Compound	Symmetry	Case	Method	Density of states within about 0.4 eV of the Fermi level [states/eV per atom]
W3SnS7Se	P3m1	neutral F interstitial, 36-atom cell	rev-vdW-DF2	0.143